- Al1 B1 In1 P3 (space group #156), (11-20) slab, 7.4 Å thick: HSE mean distance to the nearest neighbour 2.181 Å, distance between the film's outermost nuclei 6.768 Å, shortest distance between two atoms 1.919 Å
- ZnGa4As4S (space group R3m), (11-20) surface, 4.0 Å film: HSE mean distance to the nearest neighbour 2.352 Å, distance between the film's outermost nuclei 2.569 Å, shortest distance between two atoms 2.259 Å
- Bi1 In1 Ni3 (space group #187), (11-20) slab, 6.4 Å thick: r²SCAN mean distance to the nearest neighbour 2.524 Å, distance between the film's outermost nuclei 4.871 Å, shortest distance between two atoms 2.442 Å
- Al2 La1 O6 Sc1 (space group #44), (100) slab, 10.6 Å thick: GGA-PBEsol mean distance to the nearest neighbour 1.951 Å, shortest distance between two atoms 1.793 Å
- Hg2 Mg1 Te3 (space group #44), (010) slab, 13.8 Å thick: HSE mean distance to the nearest neighbour 2.787 Å, distance between the film's outermost nuclei 11.88 Å, shortest distance between two atoms 2.769 Å
- Ca1 F12 Sb2 (space group #5), nanosheet, layer count 1: r2SCAN+D3(BJ) mean distance to the nearest neighbour 1.920 Å, height between the outermost atoms 7.063 Å, lattice constant a 5.137 Å
- Ca2 Pd6 Sb3 (space group #189), (10-10) slab, 6.6 Å thick: r²SCAN mean distance to the nearest neighbour 2.689 Å, distance between the film's outermost nuclei 5.370 Å, shortest distance between two atoms 2.592 Å
- Al2 Ba3 Ge1 Si1, (100)-cut slab, thickness ≈ 11 Å, indices referred to the ordered cell, Mg substituted for the outermost Al: GGA-PBEsol mean distance to the nearest neighbour 2.917 Å, height between the outermost atoms 9.267 Å, distance from a replaced site to the nearest atom of the rest of the film 2.685 Å
- Mg3Ir2CuIn3 (space group P-62m), (10-10) surface, 19.8 Å film: r²SCAN mean distance to the nearest neighbour 2.716 Å, distance between the film's outermost nuclei 18.39 Å, shortest distance between two atoms 2.652 Å
- Bi1 La1 Ni1 (space group #216), (110) slab, 9.4 Å thick: r²SCAN mean distance to the nearest neighbour 2.627 Å, distance between the film's outermost nuclei 7.302 Å, shortest distance between two atoms 2.519 Å
- C2 Nb1 Ta1 (space group #160), (11-20) slab, 6.2 Å thick: r²SCAN mean distance to the nearest neighbour 2.083 Å, distance between the film's outermost nuclei 4.681 Å, shortest distance between two atoms 2.037 Å
- Bi2 Cs1 Pb2 Rb1 (space group #44), (010) slab, 7.0 Å thick: HSE mean distance to the nearest neighbour 3.383 Å, distance between the film's outermost nuclei 6.068 Å, shortest distance between two atoms 3.034 Å
- Co1 Mn1 O4 (space group #74), (110) slab, 8.0 Å thick: r²SCAN (remark: doubtful) mean distance to the nearest neighbour 1.812 Å, distance between the film's outermost nuclei 6.471 Å, shortest distance between two atoms 1.709 Å
- HfGe2BiO8 (space group I-4m2), (100) surface, 6.8 Å film: r²SCAN mean distance to the nearest neighbour 1.824 Å, distance between the film's outermost nuclei 5.943 Å, shortest distance between two atoms 1.729 Å
- zinc metatitanate (space group #36), (010) slab, 20.5 Å thick: HSE mean distance to the nearest neighbour 1.887 Å, distance between the film's outermost nuclei 18.70 Å, shortest distance between two atoms 1.834 Å
- Ti4 W1 (space group #11), (001) slab, 13.8 Å thick: r²SCAN mean distance to the nearest neighbour 2.622 Å, distance between the film's outermost nuclei 12.49 Å, shortest distance between two atoms 2.496 Å
- AgSn2As3 (space group Cc), (010) surface, 12.8 Å film: GGA-PBEsol mean distance to the nearest neighbour 2.545 Å, distance between the film's outermost nuclei 10.95 Å, shortest distance between two atoms 2.511 Å
- ZrRhAs (space group Pnma), (010) surface, 7.8 Å film: r²SCAN mean distance to the nearest neighbour 2.530 Å, distance between the film's outermost nuclei 6.425 Å, shortest distance between two atoms 2.381 Å
- Ir1 Y8 Zn2 (space group #12), (110) slab, 9.6 Å thick: r²SCAN mean distance to the nearest neighbour 2.836 Å, distance between the film's outermost nuclei 9.184 Å, shortest distance between two atoms 2.703 Å
- La1 P2 Sc1, (11-20)-cut slab, thickness ≈ 12 Å, indices referred to the ordered cell, Y substituted for the outermost La: GGA-PBEsol mean distance to the nearest neighbour 2.664 Å, height between the outermost atoms 9.944 Å, distance from a replaced site to the nearest atom of the rest of the film 2.696 Å
- F6 Li1 Rb1 Ru1 (space group #149), (11-20) slab, 7.9 Å thick: r²SCAN mean distance to the nearest neighbour 1.945 Å, distance between the film's outermost nuclei 7.388 Å, shortest distance between two atoms 1.681 Å
- Ni1 Ru5 (space group #155), (10-10) slab, 4.0 Å thick: r²SCAN mean distance to the nearest neighbour 2.425 Å, distance between the film's outermost nuclei 2.515 Å, shortest distance between two atoms 2.344 Å
- Al4 Ca2 Cu1 Pd1 (space group #38), (010) slab, 10.4 Å thick: r²SCAN mean distance to the nearest neighbour 2.627 Å, distance between the film's outermost nuclei 8.364 Å, shortest distance between two atoms 2.471 Å
- O11 Ta2 W2 (space group #166), nanosheet, layer count 1: r2SCAN+D3(BJ) mean distance to the nearest neighbour 1.811 Å, height between the outermost atoms 9.136 Å, lattice constant a 5.677 Å